Computed values

| Formula | Symmetry | Case | Functional | Remark | Result |
|---|---|---|---|---|---|
| triclinic C10H7N3 | P-1 | ε_biax = +2.4% in the (010) plane | r²SCAN+D3(BJ) | - | E_strained − E_unstrained 0.750 meV/atom; average in-plane stress (tensile positive) 0.501 GPa |
| tetragonal ZrSeS | P-4m2 | uniaxial [100] strain of +1% | PET-MAD-S 1.6 (machine-learned potential) | - | E_strained − E_unstrained 0.537 meV/atom; uniaxial stress (tension positive) 0.686 GPa |
| tetragonal Ba2IrCuO6 | I4/m | ε_biax = +3% in the (100) plane | MACE-MPA-0 (machine-learned potential) | - | E_strained − E_unstrained 10.54 meV/atom; average in-plane stress (tensile positive) 3.802 GPa |
| tetragonal Pb4SnSTe4 | I4/mmm | uniaxial [001] strain of -1.6% | r2SCAN meta-GGA | - | E_strained − E_unstrained 3.266 meV/atom; uniaxial stress (tension positive) -2.022 GPa |
| rhombohedral Co3CuAl3 | R3m | uniaxial [0001] strain of -1.5% | r2SCAN meta-GGA | doubtful | E_strained − E_unstrained 2.445 meV/atom; uniaxial stress (tension positive) -4.203 GPa |
| rhombohedral TaNb2Co8Al | R3m | uniaxial [0001] strain of -0.5% | MACE-MPA-0 (machine-learned potential) | - | E_strained − E_unstrained 0.200 meV/atom; uniaxial stress (tension positive) -1.031 GPa |
| anhydrous copper nitroprusside (FeCuC5N6O) | - | ε_biax = +0.8% in the (110) plane | MACE-MPA-0 (machine-learned potential) | - | E_strained − E_unstrained 0.435 meV/atom; average in-plane stress (tensile positive) 0.419 GPa |
| orthorhombic C4H10N2O4 | Pccn | ε_biax = -1% in the (010) plane | PET-MAD-S 1.6+D3(BJ) (machine-learned potential) | - | E_strained − E_unstrained 0.156 meV/atom; average in-plane stress (tensile positive) -0.272 GPa |
| monoclinic Co3Ir2Si5 | C2/m | uniaxial [100] strain of +0.8% | PET-MAD-S 1.6 (machine-learned potential) | - | E_strained − E_unstrained 0.403 meV/atom; uniaxial stress (tension positive) 1.363 GPa |
| monoclinic ordered Mg0.5Hg0.5S | Cm | ε_biax = -1% in the (001) plane | PET-OMat-S (machine-learned potential) | - | E_strained − E_unstrained 0.936 meV/atom; average in-plane stress (tensile positive) -0.622 GPa |
| MoCr4Al | F-43m | +0.75% uniaxial strain along [110] | PET-OMAD-S (machine-learned potential) | - | E_strained − E_unstrained 0.451 meV/atom; uniaxial stress (tension positive) 1.633 GPa |
| orthorhombic Sr2HgAsSb | Cmc21 | ε_biax = -0.5% in the (001) plane | DFT (PBEsol) | - | E_strained − E_unstrained 0.477 meV/atom; average in-plane stress (tensile positive) -0.430 GPa |